DFT results

* alpha-gallium nitride, F-Zn pair (F_{N}–Zn_{Ga}), charge 0, spin 1/2, about C1 symmetry, nucleus: N with 4 Ga at 1.94 to 1.96 Å, 1.96 Å from the atom with the most spin, the higher in isotropic coupling's size of 2 such: HSE06 hybrid DFT (remark: this charge is never the stable one) nitrogen-14 hyperfine interaction tensor eigenvalue closest to zero 26.5 MHz, intermediate-magnitude principal value of the ¹⁴N hyperfine tensor 26.6 MHz, A(¹⁴N) principal value (largest in magnitude) 35.0 MHz, core contribution to A_iso(¹⁴N) -2.29 MHz
* h-boron nitride (P63/mmc, No. 194), Si-H pair (Si_{B}–H_{i}), at the measured lattice, charge +1, spin 1/2, about Cs symmetry, nucleus: N with 1 H at 1.03 Å, 2 B at 1.52 Å and 1 Si at 1.80 Å, 1.8 Å from the atom with the most spin: HSE06 hybrid DFT (remark: this charge is never the stable one) nitrogen-14 hyperfine interaction tensor eigenvalue closest to zero 33.9 MHz, intermediate-magnitude principal value of the ¹⁴N hyperfine tensor 34.1 MHz, A(¹⁴N) principal value (largest in magnitude) 43.3 MHz, core contribution to A_iso(¹⁴N) -2.09 MHz